Nd3Se4 (I-43d)
functional: r²SCAN+rVV10
density of states at the Fermi level: 0.70 per eV per atom

MgAgAu2Zn2 (P-3m1, trigonal)
functional: DFT-r2SCAN
density of states at the Fermi level: 0.24 per eV per atom

Pd9Ga2Te (P4/mmm)
functional: DFT-r2SCAN
density of states at the Fermi level: 0.66 per eV per atom

VWMoCr (F-43m, cubic)
functional: DFT-r2SCAN
density of states at the Fermi level: 0.62 per eV per atom

Hf3Cu4Si4 (Immm, orthorhombic)
functional: DFT-r2SCAN
density of states at the Fermi level: 0.40 per eV per atom

Pt12AgSn3 (P4/mmm)
functional: DFT-r2SCAN
density of states at the Fermi level: 0.66 per eV per atom

V12Zn3Ge (Pmmm, orthorhombic)
functional: DFT-r2SCAN
density of states at the Fermi level: 0.91 per eV per atom

FePd2Ag (R3m)
functional: DFT-r2SCAN
density of states at the Fermi level: 0.55 per eV per atom